[DFT-PBEsol] Ni3PtSi4 in Amm2, neutral oxygen at an interstitial site, 32-atom simulation cell: DOS near EF (about ±0.4 eV) = 0.280 states/eV per atom
[LAK] ordered Ge0.5Si2.5N4 in I-4, substitutional carbon impurity at the nitrogen site (next to 1 Ge and 2 Si), substitution level 1/16: total spin moment per cell = 1 μ_B, highest spin magnetic moment among all atomic sites = 0.405 μ_B
[DFT-PBEsol] Zr2Te2P, sheet: DOS near EF (about ±0.4 eV) = 0.381 states/eV per atom
[PBE+D3(BJ)] ordered GaP0.5As0.5 (11-20) in P3m1, slab thickness = 5.9 Å: E_vac − E_VBM = 5.4 eV
[DFT-PBEsol] alpha-hafnium metal (10-10), slab thickness = 5.5 Å: work function = 4.1 eV [experiment: Hf (hcp, P63/mmc): work function = 3.9 eV (photoemission)]
[DFT-PBE] Fe2YB2 (100) in I4/mmm, slab thickness = 7.2 Å: DOS near EF (about ±0.2 eV) = 0.613 states/eV per atom, spin polarisation of the electronic states near the Fermi level = -28.33 %, highest spin magnetic moment among all atomic sites = 1.548 μ_B
[PW91] ordered KI0.25Cl0.75 in Pm-3m, neutral potassium-site vacancy (next to 4 Cl and 2 I), 32-atom simulation cell: total spin moment per cell = 1 μ_B, highest spin magnetic moment among all atomic sites = 0.453 μ_B
[DFT-r2SCAN] CoFeMn in I4mm: DOS near EF (about ±0.2 eV) = 0.800 states/eV per atom, mean Fermi speed = 3.286 10⁵ m/s, spin polarisation of the electronic states near the Fermi level = 43.48 %, highest spin magnetic moment among all atomic sites = 2.927 μ_B